DFT results

Ag1 Al2 Na1 S4 (I-4), +2% biaxial strain in the (001) plane | HSE06 | calculated smallest valence-to-conduction band gap at the same k-point: 3.742 eV | strain energy E_s: 2.505 meV atom⁻¹ | mean biaxial stress (tension positive): 0.902 GPa